Computed values

With r2SCAN+rVV10, we obtain for 2H-phase MoS₂ (P63/mmc) with 2.08% Cl-for-S substitution (dopant concentration 7.7×10²⁰ cm⁻³) (bulk layered crystal, periodic array of neutral dopants, at the undoped r2SCAN+rVV10 lattice, site symmetry m) (remark: not checked against measurements; another form is close in energy, and other methods may prefer it) a mean bond distance between the chlorine atom and its first neighbours of 2.569 angstrom, a d_min(Cl–NN) of 2.486 angstrom, a largest first-shell Cl–neighbor separation of 2.736 angstrom, a Cl off-centering distance of 0.23 angstrom, a M_tot per dopant of 1 Bohr magnetons and an average first-shell distance around the replaced atom in the undoped lattice of 2.405 angstrom.